First-principles data

VSbO2Cl [P21/m] by r2SCAN+U → NN Sb–O separation 2.00 Å, NN V–O separation 2.14 Å, NN V–Cl separation 2.50 Å
C6H5N5 [P-1] by r2SCAN+rVV10 → NN C–H separation 1.08 Å, NN C–N separation 1.30 Å
Rb$_2$Nd$_2$PaS$_6$ [No. 12] by r2SCAN+rVV10 → NN Pa–S separation 2.74 Å, NN Nd–S separation 2.84 Å, NN Rb–S separation 3.35 Å
ordered Ta$_{0.5}$Nb$_{0.5}$Ni$_7$ [No. 123] by r2SCAN → Ni–Ni nearest-neighbor distance 2.47 Å, NN Nb–Ni separation 2.53 Å, NN Ta–Ni separation 2.53 Å
CaY5Mg4 [P4/mmm] by r2SCAN → NN Y–Mg separation 3.27 Å, Ca–Ca nearest-neighbor distance 3.80 Å
Ta$_2$WFe [No. 123] by r2SCAN → NN Ta–Fe separation 2.71 Å, NN Ta–W separation 2.76 Å
ordered Zr$_{0.5}$Ti$_{0.5}$Co$_2$ [No. 216] by r2SCAN → Co–Co nearest-neighbor distance 2.41 Å, NN Ti–Co separation 2.83 Å, NN Zr–Co separation 2.83 Å
Cs$_2$Pu$_3$Se$_6$ [No. 12] by r2SCAN+rVV10 → NN Pu–Se separation 2.88 Å, NN Cs–Se separation 3.62 Å
CrFe3 [Cmmm] by r2SCAN → Cr–Cr nearest-neighbor distance 2.45 Å, Fe–Fe nearest-neighbor distance 2.45 Å
BaPu2F8 [P-1] by r2SCAN+U → NN Pu–F separation 2.31 Å, NN Ba–F separation 2.61 Å
ZnScAlO4 [Imma] by r2SCAN → NN Al–O separation 1.91 Å, NN Zn–O separation 1.96 Å, NN Sc–O separation 2.07 Å
CsTc2F11 [Ibam] by r2SCAN → NN Tc–F separation 1.85 Å, NN Cs–F separation 3.17 Å
SrFeRuAs2 [I-4m2] by r2SCAN → NN Fe–As separation 2.43 Å, NN Ru–As separation 2.43 Å, NN Sr–As separation 3.31 Å
CaIrGa$_3$Al [No. 51] by r2SCAN → NN Ir–Al separation 2.36 Å, NN Ir–Ga separation 2.62 Å, NN Ca–Ir separation 2.93 Å
La$_2$PdSi$_3$ [No. 191] by r2SCAN → Si–Si nearest-neighbor distance 2.38 Å, NN Pd–Si separation 2.42 Å, NN La–Si separation 3.25 Å, NN La–Pd separation 3.26 Å
CaC$_8$O$_4$F$_4$·4H$_2$O [No. 11] by r2SCAN+rVV10 → NN H–O separation 0.97 Å, NN C–O separation 1.24 Å, NN C–F separation 1.34 Å, C–C nearest-neighbor distance 1.39 Å, NN Ca–O separation 2.40 Å
Zr3Pd2PtIn3 [P-62m] by r2SCAN → NN Pt–In separation 2.72 Å, NN Pd–In separation 2.75 Å, NN Zr–Pd separation 2.93 Å
VMnAs [No. 62] by r2SCAN → NN Mn–As separation 2.43 Å, NN V–As separation 2.61 Å
BaFe(PO$_4$)(OH) [No. 19] by r2SCAN+U → NN H–O separation 0.96 Å, NN P–O separation 1.54 Å, NN Fe–O separation 1.96 Å, NN Ba–O separation 2.68 Å
Sc$_5$Ge$_2$Sb$_2$ [No. 64] by r2SCAN → NN Sc–Ge separation 2.74 Å, NN Sc–Sb separation 2.92 Å
C$_6$H$_6$CdINO$_3$ [No. 2] by r2SCAN+rVV10 → NN H–I separation 2.60 Å
Rh$_2$ZnIn [No. 123] by r2SCAN → NN Rh–In separation 2.69 Å, NN Rh–Zn separation 2.69 Å
C$_{14}$H$_{12}$ClNO$_2$ [No. 2] by r2SCAN+rVV10 → NN C–Cl separation 1.74 Å
Ba$_6$Au$_2$As [No. 58] by r2SCAN → NN Ba–As separation 3.24 Å, NN Ba–Au separation 3.32 Å
Rb$_4$K$_2$Fe$_2$O$_5$ [No. 12] by r2SCAN+U → NN Fe–O separation 1.86 Å, NN K–O separation 2.62 Å, NN Rb–O separation 2.82 Å
Ni$_{15}$O$_{16}$ [No. 166] by r2SCAN+U → NN Ni–O separation 1.95 Å
Ti$_4$Co$_3$Rh [No. 166] by r2SCAN → NN Ti–Co separation 2.56 Å, NN Ti–Rh separation 2.63 Å
Ca4PdGe [C2/c] by r2SCAN → NN Ca–Pd separation 2.92 Å, NN Ca–Ge separation 3.04 Å
RhIr$_2$ [No. 139] by r2SCAN → Ir–Ir nearest-neighbor distance 2.68 Å, Rh–Rh nearest-neighbor distance 2.71 Å
TlErSnCl$_6$ [No. 149] by r2SCAN+rVV10 → NN Er–Cl separation 2.61 Å, NN Sn–Cl separation 2.83 Å, NN Tl–Cl separation 3.16 Å
LaNiIr [Imma] by r2SCAN → Ni–Ni nearest-neighbor distance 2.59 Å, NN Ni–Ir separation 2.65 Å, NN La–Ni separation 3.05 Å
C$_3$H$_9$ClN$_4$O$_7$ [No. 2] by r2SCAN+rVV10 → NN H–O separation 0.97 Å, NN H–N separation 1.03 Å, NN C–H separation 1.09 Å, NN O–N separation 1.21 Å, C–C nearest-neighbor distance 1.50 Å, NN H–Cl separation 2.13 Å